Computed values

## Ag3CoLa2Si4 (C222)
r2SCAN results
remark: not the ground state
average nearest-neighbor distance around Co (CN = 4): 2.451 Å